First-principles data

We ran DFT-r2SCAN on the (10-10) face of CsIBr2 (R-3m) (slab thickness = 3.7 Å) (remark: doubtful: a label or description may not fit the structure that was computed) and found that its ionization potential is 6.78 eV.
We ran r2SCAN+rVV10 on the (010) face of double perovskite ScSr2SbO6 (P21/c) (slab thickness = 8.5 Å) and found that its ionization potential is 6.33 eV.
We ran DFT-r2SCAN on the (010) face of scandium bismuth sulfide ScBiS2 (C2/c) (slab thickness = 7.3 Å) and found that its ionization potential is 4.20 eV.
When the (11-20) face of TlLaSeTe (R3m) (slab thickness = 6.7 Å) is calculated with DFT (LDA), the ionization potential is 4.52 eV.